{"formula": "LaYNi₂Ge₄", "sg": "Amm2, orthorhombic", "case": "+0.75% (001) biaxial strain", "xc": "PET-OMAD-S (machine-learned potential)", "cell volume per atom [Å³/atom]": 18.1}
{"formula": "Pd₂Zn₃", "sg": "P3̄m1, trigonal", "case": "+1% (0001) biaxial strain", "xc": "LDA", "cell volume per atom [Å³/atom]": 15.2}